First-principles data

At the r2SCAN meta-GGA level, RhZn2 [P4/mmm] shows a net magnetic moment of 0.00 μB per atom.
At the optB86b-vdW level, In2Mg2SeS4 [#164] shows a net magnetic moment of 0.00 μB per atom.